Simulation summary

## reaction NH* → H* + N* on Ni/Si-terminated NiSi(010) (axes b < a < c)
harmonic transition-state theory on RPBE//rev-vdW-DF2 results
log10 of the forward rate constant in s⁻¹ at 200 °C: -0.7
log10 of the forward rate constant in s⁻¹ at 300 °C: 1.7
log10 of the forward rate constant in s⁻¹ at 400 °C: 3.4
lg(k<sub>rev</sub>/s⁻¹) at 300 °C, site-normalised, unit coverages: 3.0

## MoBr<sub>2</sub>(a) + H(a) → MoBr(a) + HBr(a) on Mo<sub>3</sub>Si(110) (Si-terminated)
harmonic transition-state theory on r²SCAN+rVV10//rev-vdW-DF2 results
remark: the same calculation in rev-vdW-DF2 missed its lab check on barriers
log10 k<sub>fwd</sub> (s⁻¹ per site, unit coverages) at 200 °C: -0.3
log10 k<sub>fwd</sub> (s⁻¹ per site, unit coverages) at 300 °C: 2.1
log10 k<sub>fwd</sub> (s⁻¹ per site, unit coverages) at 400 °C: 3.8
lg(k<sub>rev</sub>/s⁻¹) at 300 °C, site-normalised, unit coverages: 12.6